Simulation summary

Crystal, Symmetry, System, Method, Remark, Result
cubic diamond (carbon), -, "substitutional platinum atom (Pt_C), charge +2, no free-carrier scattering, 1e20 defects/cm³", PBEsol (partly with r2SCAN force constants) + T-matrix and Boltzmann transport, "the same calculation in r2SCAN missed its lab check on dopants that give free carriers; from a small supercell, whose images affect the defect strongly", mean phonon-defect scattering rate from the force-constant change alone (4 THz) 0.18 ns⁻¹; mean phonon-defect scattering rate from the force-constant change alone (6 THz) 0.98 ns⁻¹; mean phonon-defect scattering rate from the force-constant change alone (8 THz) 3.6 ns⁻¹; mean phonon-defect scattering rate from the force-constant change alone (12 THz) 57 ns⁻¹; mean phonon-defect scattering rate from the force-constant change alone (16 THz) 150 ns⁻¹; mean phonon-defect scattering rate from the force-constant change alone (24 THz) 93 ns⁻¹
4H-silicon carbide, -, "substitutional indium impurity at the silicon site (In_Si), 4H polytype, hexagonal (h) Si site, charge -1, no free-carrier scattering, 1e20 defects/cm³", r2SCAN + T-matrix and Boltzmann transport, this method missed its lab check on dopants that give free carriers; the defect's scattering is probably a little low, mean phonon-defect scattering rate from the force-constant change alone (2 THz) 0.034 ns⁻¹; mean phonon-defect scattering rate from the force-constant change alone (3 THz) 0.19 ns⁻¹; mean phonon-defect scattering rate from the force-constant change alone (4 THz) 0.78 ns⁻¹; mean phonon-defect scattering rate from the force-constant change alone (6 THz) 11 ns⁻¹; mean phonon-defect scattering rate from the force-constant change alone (8 THz) 90 ns⁻¹; mean phonon-defect scattering rate from the force-constant change alone (12 THz) 41 ns⁻¹
α-alumina, -, "substitutional antimony impurity at the aluminum site (Sb_Al), charge -2, Sb relaxed off the site, no free-carrier scattering, 1e20 defects/cm³", PBEsol (partly with r2SCAN force constants) + T-matrix and Boltzmann transport, the same calculation in r2SCAN missed its lab check on dopants that give free carriers; the defect's scattering is probably a little low; the change in the bonds probably reaches beyond the atoms calculated, mean phonon-defect scattering rate from the force-constant change alone (2 THz) 2.4 ns⁻¹; mean phonon-defect scattering rate from the force-constant change alone (3 THz) 13 ns⁻¹; mean phonon-defect scattering rate from the force-constant change alone (4 THz) 51 ns⁻¹; mean phonon-defect scattering rate from the force-constant change alone (6 THz) 320 ns⁻¹; mean phonon-defect scattering rate from the force-constant change alone (8 THz) 230 ns⁻¹; mean phonon-defect scattering rate from the force-constant change alone (12 THz) 280 ns⁻¹
β-gallium oxide, -, "substitutional phosphorus impurity at the oxygen site (P_O), threefold (two tetrahedral Ga neighbors) O site, charge -1, P relaxed off the site, no free-carrier scattering, 1e20 defects/cm³", PBEsol (partly with r2SCAN force constants) + T-matrix and Boltzmann transport, the same calculation in r2SCAN missed its lab check on dopants that give free carriers; the defect's scattering is probably a little low; the longest shear waves are probably too slow, mean phonon-defect scattering rate from the force-constant change alone (1 THz) 1.4 ns⁻¹
wurtzite gallium nitride, "P6₃mc, hexagonal", "substitutional rhodium impurity at the gallium site (Rh_Ga), charge +2, no free-carrier scattering, 1e20 defects/cm³", r2SCAN + T-matrix and Boltzmann transport, this method missed its lab check on dopants that give free carriers; the defect's scattering is probably a little low, mean phonon-defect scattering rate from the force-constant change alone (1 THz) 0.021 ns⁻¹; mean phonon-defect scattering rate from the force-constant change alone (1.5 THz) 0.12 ns⁻¹; mean phonon-defect scattering rate from the force-constant change alone (2 THz) 0.45 ns⁻¹; mean phonon-defect scattering rate from the force-constant change alone (3 THz) 4.2 ns⁻¹; mean phonon-defect scattering rate from the force-constant change alone (4 THz) 58 ns⁻¹; mean phonon-defect scattering rate from the force-constant change alone (6 THz) 46 ns⁻¹
zinc blende gallium arsenide, -, "substitutional ruthenium impurity at the gallium site (Ru_Ga), charge +1, no free-carrier scattering, 1e20 defects/cm³", r2SCAN + T-matrix and Boltzmann transport, this method missed its lab check on dopants that give free carriers; the defect's scattering is probably a little low, mean phonon-defect scattering rate from the force-constant change alone (0.5 THz) 0.0063 ns⁻¹; mean phonon-defect scattering rate from the force-constant change alone (1 THz) 0.11 ns⁻¹; mean phonon-defect scattering rate from the force-constant change alone (1.5 THz) 1.0 ns⁻¹; mean phonon-defect scattering rate from the force-constant change alone (2 THz) 7.0 ns⁻¹; mean phonon-defect scattering rate from the force-constant change alone (3 THz) 17 ns⁻¹; mean phonon-defect scattering rate from the force-constant change alone (4 THz) 4.0 ns⁻¹
periclase (magnesium oxide), -, "substitutional titanium impurity at the magnesium site (Ti_Mg), charge +2, no free-carrier scattering, 1e20 defects/cm³", PBEsol (partly with r2SCAN force constants) + T-matrix and Boltzmann transport, the same calculation in r2SCAN missed its lab check on dopants that give free carriers; the defect's scattering is probably a little low, mean phonon-defect scattering rate from the force-constant change alone (2 THz) 0.13 ns⁻¹; mean phonon-defect scattering rate from the force-constant change alone (3 THz) 0.65 ns⁻¹; mean phonon-defect scattering rate from the force-constant change alone (4 THz) 1.8 ns⁻¹; mean phonon-defect scattering rate from the force-constant change alone (6 THz) 25 ns⁻¹; mean phonon-defect scattering rate from the force-constant change alone (8 THz) 95 ns⁻¹; mean phonon-defect scattering rate from the force-constant change alone (12 THz) 170 ns⁻¹
zinc-blende InP, F-43m, "Ge on In's site, charge +1, no free-carrier scattering, 1e20 defects/cm³", PBEsol (partly with r2SCAN force constants) + T-matrix and Boltzmann transport, the same calculation in r2SCAN missed its lab check on dopants that give free carriers; the defect's scattering is probably a little low, mean phonon-defect scattering rate from the force-constant change alone (0.5 THz) 0.011 ns⁻¹; mean phonon-defect scattering rate from the force-constant change alone (1 THz) 0.29 ns⁻¹; mean phonon-defect scattering rate from the force-constant change alone (1.5 THz) 6.0 ns⁻¹; mean phonon-defect scattering rate from the force-constant change alone (2 THz) 34 ns⁻¹; mean phonon-defect scattering rate from the force-constant change alone (3 THz) 16 ns⁻¹
diamond cubic silicon, -, "substitutional boron atom (B_Si), charge -1, no free-carrier scattering, 1e20 defects/cm³", PBEsol (partly with r2SCAN force constants) + T-matrix and Boltzmann transport, the same calculation in r2SCAN missed its lab check on dopants that give free carriers, mean phonon-defect scattering rate from the force-constant change alone (1 THz) 0.0075 ns⁻¹; mean phonon-defect scattering rate from the force-constant change alone (1.5 THz) 0.047 ns⁻¹; mean phonon-defect scattering rate from the force-constant change alone (2 THz) 0.20 ns⁻¹; mean phonon-defect scattering rate from the force-constant change alone (3 THz) 3.9 ns⁻¹; mean phonon-defect scattering rate from the force-constant change alone (4 THz) 32 ns⁻¹; mean phonon-defect scattering rate from the force-constant change alone (6 THz) 79 ns⁻¹
monoclinic HfO2, P21/c, "P on Hf's site, charge +1, P relaxed off the site, no free-carrier scattering, 1e20 defects/cm³", r2SCAN + T-matrix and Boltzmann transport, this method missed its lab check on dopants that give free carriers; the defect's scattering is probably a little low; the host's anharmonic force constants fit less well than usual, mean phonon-defect scattering rate from the force-constant change alone (1.5 THz) 27 ns⁻¹; mean phonon-defect scattering rate from the force-constant change alone (2 THz) 110 ns⁻¹; mean phonon-defect scattering rate from the force-constant change alone (3 THz) 130 ns⁻¹; mean phonon-defect scattering rate from the force-constant change alone (4 THz) 120 ns⁻¹; mean phonon-defect scattering rate from the force-constant change alone (6 THz) 130 ns⁻¹; mean phonon-defect scattering rate from the force-constant change alone (8 THz) 180 ns⁻¹
bixbyite indium oxide, "Ia3̄, cubic", "substitutional vanadium impurity at the indium site, C2-symmetric In site, charge +2, no free-carrier scattering, 1e20 defects/cm³", r2SCAN + T-matrix and Boltzmann transport, this method missed its lab check on dopants that give free carriers; the defect's scattering is probably a little low, mean phonon-defect scattering rate from the force-constant change alone (0.5 THz) 0.051 ns⁻¹; mean phonon-defect scattering rate from the force-constant change alone (1 THz) 0.78 ns⁻¹; mean phonon-defect scattering rate from the force-constant change alone (1.5 THz) 4.2 ns⁻¹; mean phonon-defect scattering rate from the force-constant change alone (2 THz) 16 ns⁻¹; mean phonon-defect scattering rate from the force-constant change alone (3 THz) 97 ns⁻¹; mean phonon-defect scattering rate from the force-constant change alone (4 THz) 99 ns⁻¹
zinc blende Ge₀.₅Si₀.₅, -, "substitutional hafnium impurity at the germanium site (Hf_Ge), ordered model, neutral, Hf relaxed off the site, 1e20 defects/cm³", PBEsol (partly with r2SCAN force constants) + T-matrix and Boltzmann transport, "the same calculation in r2SCAN missed its lab check; from a small supercell, whose images affect the defect strongly; the real, disordered material conducts heat much less well", mean phonon-defect scattering rate from the force-constant change alone (0.5 THz) 0.064 ns⁻¹; mean phonon-defect scattering rate from the force-constant change alone (1 THz) 1.2 ns⁻¹; mean phonon-defect scattering rate from the force-constant change alone (1.5 THz) 8.7 ns⁻¹; mean phonon-defect scattering rate from the force-constant change alone (2 THz) 110 ns⁻¹; mean phonon-defect scattering rate from the force-constant change alone (3 THz) 81 ns⁻¹; mean phonon-defect scattering rate from the force-constant change alone (4 THz) 66 ns⁻¹
zinc blende boron phosphide, -, "substitutional antimony impurity at the phosphorus site (Sb_P), neutral, 1e20 defects/cm³", PBEsol (partly with r2SCAN force constants) + T-matrix and Boltzmann transport, the same calculation in r2SCAN missed its lab check, mean phonon-defect scattering rate from the force-constant change alone (1.5 THz) 0.0041 ns⁻¹; mean phonon-defect scattering rate from the force-constant change alone (2 THz) 0.013 ns⁻¹; mean phonon-defect scattering rate from the force-constant change alone (3 THz) 0.075 ns⁻¹; mean phonon-defect scattering rate from the force-constant change alone (4 THz) 0.33 ns⁻¹; mean phonon-defect scattering rate from the force-constant change alone (6 THz) 6.5 ns⁻¹; mean phonon-defect scattering rate from the force-constant change alone (8 THz) 27 ns⁻¹
wurtzite AlN, P63mc, "Y on Al's site, neutral, 1e20 defects/cm³", HSE06 (partly with r2SCAN force constants) + T-matrix and Boltzmann transport, the same calculation in r2SCAN missed its lab check, mean phonon-defect scattering rate from the force-constant change alone (2 THz) 0.79 ns⁻¹; mean phonon-defect scattering rate from the force-constant change alone (3 THz) 5.2 ns⁻¹; mean phonon-defect scattering rate from the force-constant change alone (4 THz) 27 ns⁻¹; mean phonon-defect scattering rate from the force-constant change alone (6 THz) 200 ns⁻¹; mean phonon-defect scattering rate from the force-constant change alone (8 THz) 86 ns⁻¹; mean phonon-defect scattering rate from the force-constant change alone (12 THz) 27 ns⁻¹
B4 zinc oxide, -, "substitutional magnesium impurity at the zinc site (Mg_Zn), neutral, 1e20 defects/cm³", PBEsol (partly with r2SCAN force constants) + T-matrix and Boltzmann transport, the same calculation in r2SCAN missed its lab check; the longest shear waves are probably too slow, mean phonon-defect scattering rate from the force-constant change alone (0.5 THz) 0.0011 ns⁻¹; mean phonon-defect scattering rate from the force-constant change alone (1 THz) 0.013 ns⁻¹
zinc blende boron arsenide, -, "substitutional phosphorus impurity at the boron site (P_B), neutral, 1e20 defects/cm³", PBEsol (partly with r2SCAN force constants) + T-matrix and Boltzmann transport, "the same calculation in r2SCAN missed its lab check; rough, as its electronic state depends on the k-points; the force constants are rough", mean phonon-defect scattering rate from the force-constant change alone (1.5 THz) 7.1 ns⁻¹; mean phonon-defect scattering rate from the force-constant change alone (2 THz) 77 ns⁻¹; mean phonon-defect scattering rate from the force-constant change alone (3 THz) 150 ns⁻¹; mean phonon-defect scattering rate from the force-constant change alone (4 THz) 82 ns⁻¹; mean phonon-defect scattering rate from the force-constant change alone (6 THz) 63 ns⁻¹; mean phonon-defect scattering rate from the force-constant change alone (8 THz) 49 ns⁻¹
zinc blende indium arsenide, -, "substitutional carbon impurity at the arsenic site (C_As), charge -1, no free-carrier scattering, 1e20 defects/cm³", HSE06 (partly with r2SCAN force constants) + T-matrix and Boltzmann transport, the same calculation in r2SCAN missed its lab check on dopants that give free carriers; the defect's scattering is probably a little low, mean phonon-defect scattering rate from the force-constant change alone (0.5 THz) 0.017 ns⁻¹; mean phonon-defect scattering rate from the force-constant change alone (1 THz) 0.68 ns⁻¹; mean phonon-defect scattering rate from the force-constant change alone (1.5 THz) 15 ns⁻¹; mean phonon-defect scattering rate from the force-constant change alone (2 THz) 66 ns⁻¹
ZnInGaO4, R3m, "interstitial Fe, ordered model, charge +3, 5 unpaired electrons, no free-carrier scattering, 1e20 defects/cm³", PBEsol (partly with r2SCAN force constants) + T-matrix and Boltzmann transport, "the same calculation in r2SCAN missed its lab check on dopants that give free carriers; the defect's scattering is probably a little low; leaves out scattering by the defect's spin or reorientation; the real, disordered material conducts heat much less well", mean phonon-defect scattering rate from the force-constant change alone (0.5 THz) 0.092 ns⁻¹; mean phonon-defect scattering rate from the force-constant change alone (1 THz) 1.5 ns⁻¹; mean phonon-defect scattering rate from the force-constant change alone (1.5 THz) 17 ns⁻¹; mean phonon-defect scattering rate from the force-constant change alone (2 THz) 110 ns⁻¹; mean phonon-defect scattering rate from the force-constant change alone (3 THz) 150 ns⁻¹; mean phonon-defect scattering rate from the force-constant change alone (4 THz) 140 ns⁻¹
BN, F-43m, "Sb on B's site, charge +1, 1 unpaired electron, no free-carrier scattering, 1e20 defects/cm³", HSE06 (partly with r2SCAN force constants) + T-matrix and Boltzmann transport, "the same calculation in r2SCAN missed its lab check on dopants that give free carriers; the defect's scattering is probably a little low; leaves out scattering by the defect's spin or reorientation; from a small supercell, whose images affect the defect strongly", mean phonon-defect scattering rate from the force-constant change alone (3 THz) 0.35 ns⁻¹; mean phonon-defect scattering rate from the force-constant change alone (4 THz) 1.2 ns⁻¹; mean phonon-defect scattering rate from the force-constant change alone (6 THz) 7.9 ns⁻¹; mean phonon-defect scattering rate from the force-constant change alone (8 THz) 38 ns⁻¹; mean phonon-defect scattering rate from the force-constant change alone (12 THz) 210 ns⁻¹; mean phonon-defect scattering rate from the force-constant change alone (16 THz) 150 ns⁻¹
β-silicon nitride, -, "substitutional germanium impurity at the silicon site (Ge_Si), charge -2, Ge relaxed off the site, like an interstitial beside a vacancy, no free-carrier scattering, 1e20 defects/cm³", HSE06 (partly with r2SCAN force constants) + T-matrix and Boltzmann transport, the same calculation in r2SCAN missed its lab check on dopants that give free carriers; the defect's scattering is probably a little low; this method makes the pure crystal's conductivity far too high, mean phonon-defect scattering rate from the force-constant change alone (2 THz) 0.73 ns⁻¹; mean phonon-defect scattering rate from the force-constant change alone (3 THz) 9.8 ns⁻¹; mean phonon-defect scattering rate from the force-constant change alone (4 THz) 13 ns⁻¹; mean phonon-defect scattering rate from the force-constant change alone (6 THz) 180 ns⁻¹; mean phonon-defect scattering rate from the force-constant change alone (8 THz) 160 ns⁻¹; mean phonon-defect scattering rate from the force-constant change alone (12 THz) 150 ns⁻¹
zinc-blende AlAs, F-43m, "P on Al's site, neutral, 1e20 defects/cm³", PBEsol (partly with r2SCAN force constants) + T-matrix and Boltzmann transport, "the same calculation in r2SCAN missed its lab check; from a small supercell, whose images affect the defect strongly; the force constants are rough", mean phonon-defect scattering rate from the force-constant change alone (0.5 THz) 0.25 ns⁻¹; mean phonon-defect scattering rate from the force-constant change alone (1 THz) 5.9 ns⁻¹; mean phonon-defect scattering rate from the force-constant change alone (1.5 THz) 73 ns⁻¹; mean phonon-defect scattering rate from the force-constant change alone (2 THz) 170 ns⁻¹; mean phonon-defect scattering rate from the force-constant change alone (3 THz) 51 ns⁻¹; mean phonon-defect scattering rate from the force-constant change alone (4 THz) 44 ns⁻¹
wurtzite indium nitride, -, "substitutional hydrogen impurity at the nitrogen site (H_N), charge +2, no free-carrier scattering, 1e20 defects/cm³", r2SCAN + T-matrix and Boltzmann transport, "this method missed its lab check on dopants that give free carriers; the defect's scattering is probably a little low; rough, as an atom is too loosely held to be harmonic", mean phonon-defect scattering rate from the force-constant change alone (0.5 THz) 0.061 ns⁻¹; mean phonon-defect scattering rate from the force-constant change alone (1 THz) 3.3 ns⁻¹; mean phonon-defect scattering rate from the force-constant change alone (1.5 THz) 230 ns⁻¹; mean phonon-defect scattering rate from the force-constant change alone (2 THz) 30 ns⁻¹; mean phonon-defect scattering rate from the force-constant change alone (3 THz) 59 ns⁻¹; mean phonon-defect scattering rate from the force-constant change alone (4 THz) 74 ns⁻¹